First-principles data

Sc<sub>5</sub>Hf<sub>3</sub>N<sub>8</sub> in R-3m; r²SCAN; shear modulus 182 GPa; Young's modulus 435 GPa